DFT results

formula, space group, theory, result
trigonal Zr2O, "P-3m1, No. 164", r²SCAN, average volume per atom 16 A^3/atom
LuSc22MoSe24S24, P1, r²SCAN, maximum local magnetic moment 1.88 μ_B; saturation magnetic polarisation Js 0.00 T; E(lowest non-FM order) − E(FM) -2 meV per magnetic atom